Computed values

Crystal & Space group & Case & Theory & Surface formation energy [J m⁻²] \\
\hline
K16Hg5Te8 & P4/mmm & (102) surface & DFT (r2SCAN) & 0.23 \\